DFT results

Compound	Space group	Theory	Result
Li2PbGeS4	I-42m	DFT (r2SCAN)	electrons per atom (filled shells, Pb 6s) 1.9; band centre from the valence band top (filled shells, Pb 6s) -6.83 eV; electrons per atom (filled shells, Pb 6p) 1.4; electrons per atom (filled shells, Ge 4s) 1.2; band centre from the valence band top (filled shells, Ge 4s) -9.77 eV; electrons per atom (filled shells, Ge 4p) 2.2
tetragonal Sr2CaPd3Bi4 intermetallic	#115	r2SCAN+rVV10	electrons per atom (filled shells, Pd 4d) 9.5; band centre from the Fermi level (filled shells, Pd 4d) -2.73 eV; electrons per atom (filled shells, Bi 6s) 1.8; band centre from the Fermi level (filled shells, Bi 6s) -10.94 eV; electrons per atom (filled shells, Bi 6p) 3.9; band centre from the Fermi level (filled shells, Bi 6p) -2.54 eV
tetragonal potassium sodium cobalt oxide (K2Na4Co2O5)	#136	r2SCAN+U	electrons per atom (filled shells, K 3p) 5.9; band centre from the valence band top (filled shells, K 3p) -14.02 eV; electrons per atom (filled shells, Co 3d) 7.2; band centre from the valence band top (filled shells, Co 3d) -2.98 eV; electrons per atom (filled shells, O 2p) 5.3; band centre from the valence band top (filled shells, O 2p) -2.30 eV
tetragonal LaAu4Sn6 intermetallic	#121	DFT (r2SCAN)	electrons per atom (filled shells, Sn 5s) 1.6; band centre from the Fermi level (filled shells, Sn 5s) -7.06 eV; electrons per atom (filled shells, Sn 5p) 2.6; band centre from the Fermi level (filled shells, Sn 5p) -3.14 eV
tetragonal MgCuAu2 intermetallic	#123	DFT (r2SCAN)	electrons per atom (filled shells, Cu 3d) 9.8; band centre from the Fermi level (filled shells, Cu 3d) -2.47 eV; electrons per atom (filled shells, Au 5d) 9.8; band centre from the Fermi level (filled shells, Au 5d) -4.94 eV
Pd7AlGe2	I4/mmm	DFT (r2SCAN)	electrons per atom (filled shells, Pd 4d) 9.3; band centre from the Fermi level (filled shells, Pd 4d) -3.33 eV; electrons per atom (filled shells, Al 3p) 2.0; band centre from the Fermi level (filled shells, Al 3p) -3.89 eV; electrons per atom (filled shells, Ge 4s) 1.4; band centre from the Fermi level (filled shells, Ge 4s) -9.62 eV
κ-Hf9Mo4Co	-	DFT (r2SCAN)	electrons per atom (filled shells, Hf 5d) 3.0; band centre from the Fermi level (filled shells, Hf 5d) -1.70 eV; electrons per atom (filled shells, Mo 4d) 5.3; band centre from the Fermi level (filled shells, Mo 4d) -2.03 eV; electrons per atom (filled shells, Co 3d) 7.9; band centre from the Fermi level (filled shells, Co 3d) -1.98 eV
MnFe4Ga	P-1	DFT (r2SCAN)	electrons per atom (filled shells, Mn 3d) 5.7; band centre from the Fermi level (filled shells, Mn 3d) -2.39 eV; electrons per atom (filled shells, Fe 3d) 6.8; band centre from the Fermi level (filled shells, Fe 3d) -2.52 eV; electrons per atom (filled shells, Ga 4s) 1.3; band centre from the Fermi level (filled shells, Ga 4s) -7.50 eV